Formula; Space group; Case; Functional; Remark; Result
A-type lanthanum sesquioxide; -; Cr on the La site, net spin moment: 2 μB for charge +1, 3 μB for charge 0; r2SCAN; this method missed its lab check; "trap level E_t − E_v (+/0) 2.47 eV; trap depth E_c − E_t (+/0) 1.76 eV"
HfZrO4; Cmmm; W on Zr's site; HSE06; "a charge may not be stable; the carriers may be the host's own; a further charge may be stable"; lowest value of q among the stable charge states -3 e
amorphous Al2SiO5; -; reaction Al-O + HBr → Al-Br + H-O of one molecule with one Al-O bond, at one 1.81 Å bond picked as typical, with the attacked Al bonded to 4 O, and the leaving O to 3 Al at angles of 110° and 115° to the bond; r2SCAN+rVV10; "this method missed its lab check on reaction energies; a learned potential made the glass; other bonds change too; the search is unsure in glasses with a metal; the attacked bond doesn't fully break; the search may have missed a lower form"; "Gibbs energy of reaction Δ_rG (25 °C, all partial pressures 1 bar) 1.54 eV; Gibbs energy of reaction Δ_rG (400 °C, all partial pressures 1 bar) 2.15 eV; Gibbs energy of reaction Δ_rG (900 °C, all partial pressures 1 bar) 2.93 eV"
the reaction Ni(EtCp)2* → Ni(cyclo[C(CHCH3)CHCHCHCH])(EtCp)* + H* on Al/Ni-terminated NiAl(110) precovered with 11.0 H per nm²; -; 1.64 nm² cell; r2SCAN+rVV10//rev-vdW-DF2; the same calculation in rev-vdW-DF2 missed its lab check on clean surfaces' barriers; "intrinsic activation energy of the surface step, from the adsorbed reactant 1.36 eV; transition-state energy relative to the gas-phase reactant 0.46 eV; ΔΔE_TS (covered − clean, each vs. gas phase) 0.37 eV"
elemental silicon-I; -; pair made of As on a lattice site and an interstitial Cl atom, M_tot = 1 μ_B at q = +1, M_tot = 0 μ_B at q = 0, metastable state at q = +1; HSE06 + one-dimensional multiphonon theory; "it has rearranged away from the named sites; one charge is never the lowest (negative U); such values missed their lab check badly, and real capture can be far faster"; "direct multiphonon hole capture cross-section at room temperature, charge state 0 4.8e-15 cm²; direct multiphonon hole capture cross-section at 150 K, charge state 0 7e-15 cm²; direct multiphonon hole capture cross-section at 450 K, charge state 0 3.6e-15 cm²; nonradiative hole capture coefficient at room temperature, direct multiphonon emission, for a centre initially in charge state 0 7.5e-08 cm³/s; apparent activation energy E_σ for hole capture at charge 0, from the cross-section near 300 K -0.02 eV"
Mo(110) (clean); -; band of the antisymmetric deformation of CH3 bonded to O (2 modes per cell) at the reacting site before the step OMe* + H* → MeOH (earlier: MeOH dissociates at a bond to H), A_cell = 1.1 nm²; PBEsol; such values missed their lab check in r2SCAN+rVV10; intensity-weighted band center in the harmonic approximation 1403 cm-1
dissociation of adsorbed SiCl₃ into SiCl₂* and Cl* on Ni-terminated δ-Ni₂Si(100) (lattice parameters b < a < c) bearing 13.4 Si atoms per nm²; -; lateral cell area: 1.05 nm²; RPBE//rev-vdW-DF2; "the surface itself rearranges; the barrier may be too high, as the path starts above the reactants' lowest state; the saddle has no imaginary mode on a rigid slab"; intrinsic activation energy of the surface step, from the adsorbed reactant 0.82 eV
(101) surface of α-cristobalite SiO₂ with 4.9 Q³ silanols per nm²; -; "reaction Y-O-H* + SiH(NMe2)3 → Y-O-SiH(NMe2)2* + HNMe2 (next cycle's ligand exchange; following O-H* + YCp3 → O-Y(C5H5)2* + CpH and then O-Y(C5H5)2* + H2O → O-Y(C5H5)(OH)* + CpH and then O-Y(C5H5)(OH)* + H2O → O-Y(OH)2* + CpH; the grafted Y is bonded to three O and one OH of the surface), lateral cell size 1.63 nm²"; HSE06-D3(BJ)//r2SCAN+rVV10; "a surface group had already gained or lost an atom, unlike in the equation; the reference surface relaxed to a lower form; the starting fragment isn't quite the equation's"; "calculated E_gap (thin slab, incl. surface states, before reaction) 6.22 eV; slab HOMO energy vs. vacuum before reaction -7.60 eV; lowest unoccupied energy level of the starting slab with respect to vacuum -1.38 eV; calculated band gap of the thin slab at the transition state (surface states included) 3.87 eV; calculated post-reaction bandgap of the thin slab with surface states included and any volatile product desorbed 4.29 eV; highest occupied level of the slab relative to the vacuum level after the reaction and removal of any gaseous product -5.86 eV"
beta-Ga2O3; C2/m; Hg on Ga's site, charge 0, spin 1/2, on the Ga site with 6 O at a mean 2.00 Å, about C1 symmetry, nucleus: Ga with 6 O at 1.94 to 2.04 Å, 3.13 Å from the atom with the most spin; PBEsol on HSE06 geometries; the isotropic part lacks core polarization; "A_iso(⁶⁹Ga) -16.9 MHz; axial hyperfine coupling constant b of ⁶⁹Ga (with A∥ = a + 2b) -0.45 MHz"
sapphire (aluminum(III) oxide); -; pair made of C on the Al site and Si on the Al site, charge -1, spin 1/2, about C1 symmetry, nucleus: O with 3 Al at 1.76 to 1.84 Å, 2.29 Å from the atom with the most spin; r2SCAN on HSE06 geometries; -; "¹⁷O quadrupole coupling constant 2.94 MHz; Voronoi spin population of the atom 0.096 electrons"
InGaZnO₄ quenched into the amorphous state at 3 K ps⁻¹; -; "In atom (bonded to 6 O; 3.51 Å from the defect) at an O vacancy with one H 3.4 Å away (charge -1; as H on metal; the missing O was bonded to 2 Ga and 2 Zn; the metals nearest to the vacant site are Zn at 1.3 Å, Zn at 1.6 Å, Ga at 2.3 Å, In at 2.8 Å and Ga at 3.2 Å)"; LAK on r2SCAN geometries; "such values missed their lab check, which had only other elements; a learned potential made the glass; it may ionize in a larger cell; metals trap two of the electrons, and in HSE06 such forms are almost never as stable as charge +1"; C_Q (e²qQ/h) of ¹¹⁵In -223 MHz
unmodified copper (100); -; ordered monolayer of the alkyne C8H6 (R-C≡CH → RCC* + ½ H2, R = phenyl); rev-vdW-DF2; "not checked against measurements; a small difference, which magnifies errors"; "reaction energy per additional molecule as coverage goes from 3.94 to 4.51 nm⁻² (negative if favourable) -1.3 eV; reaction energy per additional molecule as coverage goes from 4.51 to 5.26 nm⁻² (negative if favourable) -0.2 eV"
oxygen vacancy in amorphous In–Ga–O (In:Ga = 1:2); -; N = 180 atoms, sample 4; HISS + transition-state theory with r2SCAN prefactors; "a learned potential made the glass; not checked against measurements; corrected for the glass's own relaxation"; "lg(D / cm² s⁻¹) at 100 °C for q = +2 -24.1; lg(D / cm² s⁻¹) at 200 °C for q = +2 -19.3; lg(D / cm² s⁻¹) at 300 °C for q = +2 -16.2; lg(D / cm² s⁻¹) at 400 °C for q = +2 -13.9"
reaction in water from reactants Si(NH₂)(SiH₃)₂(NHSiH₃) and H₃PO₄ to products SiH₃(NH₂) and Si(NH₂)(SiH₃)₂(OP(O)(OH)₂); -; undissociated species, c = 1 mol/L, pure H2O as implicit solvent only; ωB97M-V/SMD//B3LYP-D4; checked against only a few measurements; "Gibbs free energy of reaction at 25 °C -44.1 kJ/mol; E_el(products) − E_el(reactants) -58.4 kJ/mol"
otherwise hydrogen-terminated Ge(001) 2x1 surface; -; "reaction SnCl3* + H* → SnCl2* + HCl(g) (elimination from an adsorbed fragment; the group's Cl leaves with the other site's H) at the two atoms of one dimer (Ge-SnCl3 and Ge-H), lateral cell area of 2.56 nm²"; HSE06-D3(BJ)//r2SCAN+rVV10; "not checked against measurements; the surface rearranged as it relaxed"; reaction energy to separated products at the most favorable site found 1.21 eV
amorphous In-Ga-Zn oxide (In:Ga:Zn = 3:1:1); -; "In atom (bonded to 5 O; to 6 O without the defect; 3.93 Å from the defect) at an O vacancy holding one H (charge -1; as H on metal; the missing O was bonded to 3 In and 1 Ga; nearest metals Ga at 1.6 Å, In at 1.8 Å, In at 2.3 Å, In at 2.7 Å and In at 3.4 Å)"; HSE06 on r2SCAN geometries; "such values missed their lab check, which had only other elements; a learned potential made the glass; metals trap two of the electrons, and in HSE06 such forms are almost never as stable as charge +1"; C_Q (e²qQ/h) of ¹¹⁵In 225 MHz
tungstenite (tungsten(IV) sulfide); P6₃/mmc, No. 194; pair made of C on the S site and Mo on the W site, 2H polytype, at the measured lattice, charge 0, atom: Mo with 1 C at 2.02 Å and 5 S at 2.41 to 2.43 Å, part of the defect; HSE06 ΔSCF on r2SCAN geometries; such values missed their lab check, which had only other elements; Mo 3d BE shift referenced to the molybdenum-on-tungsten defect with charge 0 -0.15 eV
MoO₂Br₂ on Si-terminated tetragonal MoSi₂(112) with 5.6 preadsorbed I atoms per nm²; -; lateral cell area: 1.24 nm²; rev-vdW-DF2; "this method missed its lab check on clean surfaces; the surface itself rearranges; the layer rearranges into a higher form than its reference, and a lower one may exist; an adsorbed state may be short-lived; the search may have missed a lower arrangement of the layer"; change in adsorbate binding energy from the clean surface (positive = weakened, negative = strengthened) 0.72 eV
h-boron nitride; P6₃/mmc, No. 194; pair made of Be on the B site and C on the N site, at the measured lattice, charge 0, spin 1, about C2v symmetry, nucleus: B with 3 N at 1.44 to 1.45 Å, 3.74 Å from the atom with the most spin, mean of 2 alike; HSE06; "the ground state is unsure; in a test radical the isotropic part was over 25% off the all-electron value"; "isotropic hyperfine parameter a for ¹¹B 3.46 MHz; b(¹¹B) (A∥ = a + 2b) 0.98 MHz"
beta-trisilicon tetranitride; -; pair made of C on the N site and an interstitial H atom, N site surrounded by 3 Si atoms averaging 1.73 Å away, m_tot(q = +2) = 0 μB, m_tot(q = +1) = 1 μB, q = +1 not in its ground-state configuration; r2SCAN; "one charge is never the lowest (negative U); the pair isn't bound at some charges; one charge would lose its carrier to a band; such values missed their lab check"; "ħΩ (charge +2, +2/+1 configuration coordinate) 60 meV; energy released on relaxing charge state +1 from the equilibrium geometry of charge state +2 to its own 3.22 eV; S_HR in charge state +1, from the geometry of charge state +2 67; ħΩ (charge +1, +2/+1 configuration coordinate) 46 meV; luminescence band width at 0 K for capture of an electron by the defect with charge +2 0.86 eV"
bare TiSi₂ (001) substrate (C54 phase); -; "N atom (bonded to 2 C and Ti; one of 2 alike) of intact adsorbed Ti(NMe2)4, areal coverage of 0.64 per square nanometer"; PBEsol ΔSCF on r2SCAN+rVV10 geometries; "not checked against measurements; the thin slab distorts; the surface is metastable, as it has a lower form; partly dissociated, with a bond stretched by over 18%"; N 1s binding energy shift with respect to N bound to 2 C and one Ti in gas-phase TDMAT (work function of the adsorbate-free surface added) -1.10 eV
the gas-phase addition OsO4 + SiH2Cl2 → OsO3(SiH2ClO)Cl; -; -; transition-state theory with Eckart tunneling on CCSD(T)//ωB97X-D3(BJ); "not checked against measurements; may be far slower at low pressure; its basis overbinds saddles with such heavy atoms, so the barrier is probably too low"; "log₁₀ of the rate coefficient in cm³ molecule⁻¹ s⁻¹ at 100 °C in the high-pressure limit -29.6; log₁₀ of the rate coefficient in cm³ molecule⁻¹ s⁻¹ at 200 °C in the high-pressure limit -26.3; log₁₀ of the rate coefficient in cm³ molecule⁻¹ s⁻¹ at 300 °C in the high-pressure limit -24.1; log₁₀ of the rate coefficient in cm³ molecule⁻¹ s⁻¹ at 400 °C in the high-pressure limit -22.6"
O interstitial near the amorphous HfO₂/amorphous InGaZnO₄ interface; -; located 0.8 Å from interface 2 within a-HfO₂, at q = 0 bonded to 1 Hf + 1 In + 1 O, at q = -2 bonded to 3 Hf + 1 In; TASK; "one site in one model; a metastable level in HSE06; the same calculation in HSE06 missed its lab check"; E(0/-1) − E_V, with E_V of amorphous InGaZnO₄ 1.29 eV
H₃O⁺-mediated Ge–O bond hydrolysis in Ge(OH)₃–OGe(OH)₃ (GeO₂ cluster model) in aqueous solution; -; 6 additional explicit H₂O, etchant at 1 mol L⁻¹, associative reaction path; LC-ωPBE-D3(BJ)/SMD//B3LYP-D4; "this method missed its lab check; probably too high, as the hydronium must stay beside the bond"; "relative Gibbs energy of intermediate 3 (adduct, 25 °C, separated reactants = 0) 44.3 kJ/mol; free energy of the Ge–O bond-breaking transition state TS4 relative to the isolated reactants at 25 °C 46.1 kJ/mol; Gibbs energy ΔG of the post-reactive complex relative to the reactants at infinite separation (25 °C) 21.6 kJ/mol"
cleavage of the Si–O bond by H₃PO₄ in water for the Si(OH)₃-OSi(OH)₃ cluster model of SiO₂; -; 1 further explicit water, etchant at 1 mol/L, associative path; ωB97M-V/SMD//B3LYP-D4; this method missed its lab check; electronic energy change from the isolated reactants to the product complex -49.8 kJ/mol
amorphous oxide with a metal composition of In:Ga:Zn = 5:1:3; -; "O atom (bonded to 2 In and 2 Zn; 2.65 Å from the defect) at interstitial H (charge -1; as H on metal; nearest metals In at 2.0 Å, In at 2.0 Å, Zn at 2.6 Å, Zn at 3.0 Å and Ga at 3.2 Å)"; r2SCAN; "such values missed their lab check; a learned potential made the glass; usually not the lowest form at this charge"; "¹⁷O quadrupolar coupling constant C_Q -0.79 MHz; asymmetry parameter η of the electric field gradient tensor 0.85"
amorphous oxide of Ga and Zn in the atomic ratio 2:1; -; "12 non-hydroxyl O atoms (those within 4 Å of the defect) at interstitial H (charge +1; as a hydroxyl; nearest metals Zn at 2.4 Å, Ga at 2.4 Å, Ga at 2.5 Å, Zn at 2.6 Å and Ga at 2.7 Å)"; r2SCAN; "not checked against measurements; a learned potential made the glass; without the cell's charged background, about 0.2 eV higher per unit of positive charge"; average initial-state O 1s core-level binding energy shift relative to the same atoms in the defect-free structure 0.13 eV
amorphous In-Zn oxide (In:Zn = 1:3); -; "O atom (neighbours Zn at 1.92 Å (which has 3 O), Zn at 1.98 Å (4 O), In at 2.15 Å (6 O); 2.23 Å from the defect) at an O vacancy with one H 3.9 Å away (charge -1; as H on metal; the missing O was bonded to 1 In and 3 Zn; the metals nearest to the vacant site are Zn at 1.5 Å, Zn at 1.7 Å, Zn at 1.8 Å, Zn at 2.6 Å and Zn at 2.9 Å)"; HSE06 on r2SCAN geometries; "such values missed their lab check; a learned potential made the glass; metals trap two of the electrons, and in HSE06 such forms are almost never as stable as charge +1"; "¹⁷O quadrupolar coupling constant C_Q 4.71 MHz; asymmetry parameter η of the electric field gradient tensor 0.78"
wurtzite aluminium nitride; P6₃mc, No. 186; pair made of Si on the Al site and Zn on the Al site, lowest-energy configuration for each charge state; DD-r2SCAN; not checked against measurements; "lowest eigenvalue of the elastic dipole tensor in charge state 0 (positive for lattice expansion) -0.8 eV; median of the three elastic dipole tensor eigenvalues for the defect with charge 0 (positive when the crystal tends to expand) 0.5 eV; highest principal component of the elastic dipole tensor, P_max (charge state 0, positive for expansion of the host) 0.8 eV"
atomic Cl adsorbed on Al/Co-terminated CoAl(110) precovered with 14.3 Al per nm²; -; lateral cell area: 0.91 nm²; optB88-vdW//rev-vdW-DF2; the same calculation in rev-vdW-DF2 missed its lab check on clean surfaces; "adsorption energy (negative values indicate binding) -4.24 eV; change in adsorbate binding energy from the clean surface (positive = weakened, negative = strengthened) -0.49 eV"
water-induced Si–C bond rupture in a low-κ organosilicate modeled as a SiF₃-CH₃ cluster in aqueous solution; -; 1 extra explicit H2O, pure water, associative mechanism; B3LYP-D4/C-PCM; this method missed its lab check; free energy difference at 25 °C between the two points that fix the ωB97M-V barrier (upper minus lower) 172.1 kJ/mol
SiHCl3 adsorbed on Si-terminated tetragonal WSi2(112) precovered with 8.0 Cl per nm²; -; 1.24 nm² cell; RPBE//rev-vdW-DF2; "the same calculation in rev-vdW-DF2 missed its lab check on clean surfaces; the surface itself rearranges; the layer rearranges into a lower form than its reference; may include a further rebuilding of the surface"; "adsorption energy (negative values indicate binding) 0.24 eV; change in adsorbate binding energy from the clean surface (positive = weakened, negative = strengthened) 0.02 eV"